Calculated properties

A (100)-oriented surface of Co3Ga2Ge2 in Immm (3.9 Å film) was studied in optB88-vdW, where its N(E) within ~0.2 eV of E_F equals 0.788 states/eV per atom.